Within PBEsol, Sc₄Ta₃NbO₁₆ (C2) is found to have an electron effective mass m* of 1.87 m0.
Within rev-vdW-DF2, GaBr₂ (gallium dibromide) (C2/m) (P = 1.5 GPa) is found to have an electron effective mass m* of 0.32 m0.
C₁₀H₁₀F₆ClN₂P (C2/m) was studied in HSE06+D3 (remark: doubtful), where its electron effective mass m* equals 3.52 m0.
C₃H₉Br₂ISe (C2/c) was studied in r2SCAN (remark: doubtful), where its electron effective mass m* equals 5.44 m0.